Computed values

With rev-vdW-DF2, we obtain for Bi substituting for Te (next to 3 Ti) in TiMoTe4 [P-6m2] (1 in 16) a unit cell dimension a of 3.576 Å, a lattice parameter c of 14.14 Å, an average bond length at the dopant site (3 nearest neighbors) of 3.026 Å and a per-atom volume change ΔV/V0 of 0.174 %.
Calculations on rutile stannic oxide with PBE yield a unit cell dimension a of 4.820 Å and a lattice parameter c of 3.237 Å. As measured, it has a = 4.737, c = 3.186 Å (rutile, low temperature).
With PBEsol, we obtain for Ir3Te4Se4 [P-1] a unit cell dimension a of 6.098 Å, a b of 6.148 Å and a lattice parameter c of 6.267 Å.
With PBEsol, we obtain for a (101) slab of NiRuSi4 (about 13 Å thick ({111} on the underlying cubic axes)) a unit cell dimension a of 3.840 Å, a b of 6.826 Å, a ⟨dNN⟩ of 2.306 Å and a thickness excluding van der Waals radii of 10.75 Å.